tetragonal HgGa2Te4 [I-4] was studied in PBE (remark: without LO-TO splitting), where its highest zone-center phonon equals 202 cm-1.
tetragonal Cu2CdPbO4 [P4mm] was studied in PBEsol, where its magnetic moment equals 0.00 μB/atom.
tetragonal BaCaHf2O6 [I4mm] was studied in LDA, where its computed band gap equals 3.64 eV.
orthorhombic CoZnSn8 [C222] was studied in PBE, where its density of states within about 0.2 eV of the Fermi level equals 0.479 states/eV per atom.